Calculated properties

Formula	Space group	Functional	Bulk elastic modulus [GPa]
MnAu2	I4/mmm	r2SCAN	130
Li2CuW2O8	P-1	r²SCAN+U	93
KNaCl2	R-3m	r²SCAN+rVV10	25
Y2FeCo2	Cmce	r2SCAN	87
ordered In0.25Al0.75N	Cm	r2SCAN	191
CuAl2-type Mn2B	-	r2SCAN	218
In2AlP3	Imm2	r2SCAN	75
La4AsTe3	Cmmm	r²SCAN+rVV10	62